First-principles data

Gd8Al7SiO24 in P-1, (1-10) surface by r2SCAN => surface energy 1.6 J m-2
Cu3PS4 in No. 215, spin-paired calculation by r2SCAN => calculated density 3.20 g/cm^3, E_coh 3.51 eV atom⁻¹